Simulation summary

We ran PBEsol on a neutral phosphorus-site vacancy (next to 3 Al and 1 In) in orthorhombic InAl₂P₃ (Imm2, No. 44) (30-atom simulation cell, with respect to the elemental phases) and found that its energy of formation is 3.8 eV.
We ran PBE on a neutral Mo vacancy (site 2 of 2) in Mo3CrN4 (P-6m2) (32-atom cell, from the pure elements) (remark: doubtful) and found that its energy of formation is 0.4 eV.
When a neutral selenium antisite on the hafnium site in monoclinic Hf₂ZrS₄Se₂ (C2/m, No. 12) (27-atom simulation cell, with respect to the elemental phases) is calculated with revTPSS (remark: doubtful: it includes the strain energy of another functional's geometry), the energy of formation is 5.4 eV.
When a neutral indium-site vacancy in tetragonal InGaAl₂N₄ (P4̄2m, No. 111) (32-atom simulation cell, with respect to the elemental phases) is calculated with PBEsol, the energy of formation is 6.0 eV.
We ran r2SCAN on a neutral tantalum-site vacancy in ferroelectric LiTaO₃ (40-atom simulation cell, with respect to the elemental phases) and found that its energy of formation is 19.2 eV.
When a neutral zirconium-site vacancy in cubic Zr₃TiC₄ (Pm3̄m, No. 221) (32-atom simulation cell, with respect to the elemental phases) is calculated with r2SCAN, the energy of formation is 9.5 eV.
When a neutral Co vacancy in CoNiSi4 (P4/mmm) (24-atom cell, from the pure elements) is calculated with PET-OMat-S (machine-learned potential), the energy of formation is 3.0 eV.
We ran LDA on a neutral tungsten antisite on the titanium site in hexagonal WTiSe₂Te₂ (P6̄m2, No. 187) (24-atom simulation cell, with respect to the elemental phases) (remark: doubtful: it includes the strain energy of another functional's geometry) and found that its energy of formation is 2.0 eV.
When a neutral zinc-site vacancy (site 1 of 2) in tetragonal HgZn₃S₄ (P4̄m2, No. 115) (biaxially strained by +1.2% in the (001) plane (ordered-cell indices), supercell of 32 atoms, chemical potentials of the pure elements) is calculated with SevenNet-l3i5+D3(BJ) (machine-learned potential), the energy of formation is 3.3 eV.
When a neutral lithium-site vacancy in NaTl-type LiGa (32-atom cell, Li-rich growth conditions) is calculated with PBEsol (remark: doubtful), the energy of formation is -0.1 eV.
When a neutral indium-site vacancy in InSb (32-atom cell, In-rich growth conditions) is calculated with PBE, the energy of formation is 2.4 eV.
We ran MACE-MPA-0 (machine-learned potential) on a neutral hafnium antisite on the zirconium site in tetragonal HfTiZr₂O₈ (I4̄2m, No. 121) (48-atom simulation cell, with respect to the elemental phases) and found that its energy of formation is -0.6 eV.